[DFT-r2SCAN] Fe2P-type BaCl2: Hill shear modulus = 15.85 GPa, Hill-averaged Young's modulus = 41.58 GPa, single-crystal elastic constant C11 = 58.87 GPa, single-crystal elastic constant C12 = 30.65 GPa, single-crystal elastic constant C13 = 25.08 GPa
[MACE-MPA-0 (machine-learned potential)] AuCoCu (No. 156): Hill shear modulus = 47.26 GPa, Hill-averaged Young's modulus = 127.8 GPa, single-crystal elastic constant C11 = 232.3 GPa, single-crystal elastic constant C12 = 128.6 GPa, single-crystal elastic constant C13 = 87.59 GPa, single-crystal elastic constant C33 = 230.1 GPa
[PET-OMat-S (machine-learned potential)] Al2InP3 (No. 156): Hill shear modulus = 40.21 GPa, Hill-averaged Young's modulus = 102.1 GPa, single-crystal elastic constant C11 = 132.7 GPa, single-crystal elastic constant C12 = 46.53 GPa, single-crystal elastic constant C13 = 38.92 GPa, single-crystal elastic constant C33 = 148.7 GPa
[PET-MAD-S 1.6 (machine-learned potential)] Br3ClTl4 (No. 65): Hill shear modulus = 7.94 GPa, Hill-averaged Young's modulus = 21.19 GPa
[SevenNet-0 (machine-learned potential)] AlBi3In2 (No. 156): Hill shear modulus = 10.03 GPa, Hill-averaged Young's modulus = 27.20 GPa, single-crystal elastic constant C11 = 45.93 GPa, single-crystal elastic constant C12 = 24.88 GPa, single-crystal elastic constant C13 = 23.36 GPa, single-crystal elastic constant C33 = 48.15 GPa
[SevenNet-0+D3(BJ) (machine-learned potential)] AlCr2O6V (No. 146) (remark: not the ground state): Hill shear modulus = 60.44 GPa, Hill-averaged Young's modulus = 165.0 GPa, single-crystal elastic constant C11 = 288.5 GPa, single-crystal elastic constant C12 = 175.1 GPa, single-crystal elastic constant C13 = 157.8 GPa, single-crystal elastic constant C33 = 271.1 GPa
[DFT-r2SCAN] Yb (No. 225): Hill shear modulus = 5.51 GPa, Hill-averaged Young's modulus = 14.74 GPa, single-crystal elastic constant C11 = 17.75 GPa, single-crystal elastic constant C12 = 13.87 GPa, single-crystal elastic constant C44 = 10.71 GPa; vs measured: shear modulus = 9.9 GPa (fcc), Young's modulus = 24 GPa, C11 = 18.6 GPa (single crystal), C12 = 10.4 GPa (single crystal), C44 = 17.7 GPa (single crystal)
[DFT (LDA)] CsCl-type TlI (Pm-3m): Hill shear modulus = 11.49 GPa, Hill-averaged Young's modulus = 30.29 GPa, energy relative to the Cmcm phase = 21.60 meV atom⁻¹, polycrystalline Poisson's ratio ν (Hill average) = 0.318, longitudinal wave speed cL in a polycrystal = 2.320 km s⁻¹
[MACE-MPA-0 (machine-learned potential)] Fe4CoNi (Amm2): Hill shear modulus = 79.14 GPa, Hill-averaged Young's modulus = 209.1 GPa
[DFT-PBE] Ge2K2PSb (No. 156) (remark: doubtful): Hill shear modulus = 8.86 GPa, Hill-averaged Young's modulus = 24.10 GPa, single-crystal elastic constant C11 = 42.56 GPa, single-crystal elastic constant C12 = 32.53 GPa, single-crystal elastic constant C13 = 16.48 GPa, single-crystal elastic constant C33 = 44.02 GPa
[PET-OMAD-S (machine-learned potential)] In3GaAl2Sb6 (P3m1): Hill shear modulus = 22.68 GPa, Hill-averaged Young's modulus = 58.32 GPa, single-crystal elastic constant C11 = 79.12 GPa, single-crystal elastic constant C12 = 29.27 GPa, single-crystal elastic constant C13 = 26.47 GPa, single-crystal elastic constant C33 = 86.00 GPa
[PET-OMat-S (machine-learned potential)] Co2FePd (No. 123): Hill shear modulus = 76.87 GPa, Hill-averaged Young's modulus = 200.3 GPa, single-crystal elastic constant C11 = 234.1 GPa, single-crystal elastic constant C12 = 157.1 GPa, single-crystal elastic constant C13 = 134.3 GPa, single-crystal elastic constant C33 = 211.7 GPa
[MACE-MPA-0 (machine-learned potential)] As2Fe2LiNa (No. 99): Hill shear modulus = 34.14 GPa, Hill-averaged Young's modulus = 87.78 GPa, single-crystal elastic constant C11 = 105.3 GPa, single-crystal elastic constant C12 = 45.01 GPa, single-crystal elastic constant C13 = 49.60 GPa, single-crystal elastic constant C33 = 116.8 GPa
[PET-OMat-S (machine-learned potential)] CGe3Si3Sn (No. 38): Hill shear modulus = 24.21 GPa, Hill-averaged Young's modulus = 64.87 GPa
[SevenNet-0 (machine-learned potential)] Ge2SSeTe2 (No. 12) (remark: doubtful: it relaxed to a cell whose proportions differ from the given one's by over 8%): Hill shear modulus = 12.00 GPa, Hill-averaged Young's modulus = 31.76 GPa, polycrystalline Poisson's ratio ν (Hill average) = 0.323, longitudinal wave speed cL in a polycrystal = 2.949 km s⁻¹, polycrystalline shear wave velocity = 1.508 km s⁻¹, elastic Debye temperature θD = 168.0 K
[MACE-MPA-0 (machine-learned potential)] NiAl2B6 (R-3m): Hill shear modulus = 51.23 GPa, Hill-averaged Young's modulus = 142.6 GPa, single-crystal elastic constant C11 = 402.0 GPa, single-crystal elastic constant C12 = 198.7 GPa, single-crystal elastic constant C13 = 109.4 GPa, single-crystal elastic constant C33 = 360.4 GPa
[MACE-MPA-0 (machine-learned potential)] Sc2InN3 (Immm): Hill shear modulus = 120.4 GPa, Hill-averaged Young's modulus = 293.1 GPa
[MACE-MPA-0 (machine-learned potential)] AlFeLa2O6 (No. 123): Hill shear modulus = 103.1 GPa, Hill-averaged Young's modulus = 259.4 GPa, single-crystal elastic constant C11 = 307.0 GPa, single-crystal elastic constant C12 = 111.7 GPa, single-crystal elastic constant C13 = 116.7 GPa, single-crystal elastic constant C33 = 300.2 GPa
[DFT-r2SCAN] CaSi2 (No. 213): Hill shear modulus = 24.64 GPa, Hill-averaged Young's modulus = 66.02 GPa, single-crystal elastic constant C11 = 83.65 GPa, single-crystal elastic constant C12 = 61.05 GPa, single-crystal elastic constant C44 = 41.25 GPa, polycrystalline Poisson's ratio ν (Hill average) = 0.340
[MACE-MPA-0 (machine-learned potential)] Nb3S8Ta (No. 65): Hill shear modulus = 45.09 GPa, Hill-averaged Young's modulus = 117.0 GPa
[PET-OMat-S (machine-learned potential)] As2N2Nb3Ta (No. 25): Hill shear modulus = 117.1 GPa, Hill-averaged Young's modulus = 298.3 GPa, polycrystalline Poisson's ratio ν (Hill average) = 0.273, longitudinal wave speed cL in a polycrystal = 6.392 km s⁻¹, polycrystalline shear wave velocity = 3.571 km s⁻¹, elastic Debye temperature θD = 486.4 K
[SevenNet-0 (machine-learned potential)] MgMn2Se4 (Fd-3m): Hill shear modulus = 15.33 GPa, Hill-averaged Young's modulus = 41.78 GPa, single-crystal elastic constant C11 = 63.87 GPa, single-crystal elastic constant C12 = 44.11 GPa, single-crystal elastic constant C44 = 20.58 GPa, polycrystalline Poisson's ratio ν (Hill average) = 0.363
[MACE-MPA-0 (machine-learned potential)] BiFeLa2O6 (No. 148): Hill shear modulus = 33.83 GPa, Hill-averaged Young's modulus = 90.57 GPa, single-crystal elastic constant C11 = 190.5 GPa, single-crystal elastic constant C12 = 92.89 GPa, single-crystal elastic constant C13 = 46.14 GPa, single-crystal elastic constant C33 = 125.5 GPa
[DFT-PBE] HgMgSeTe (No. 156): Hill shear modulus = 13.38 GPa, Hill-averaged Young's modulus = 35.88 GPa, single-crystal elastic constant C11 = 59.50 GPa, single-crystal elastic constant C12 = 32.24 GPa, single-crystal elastic constant C13 = 23.60 GPa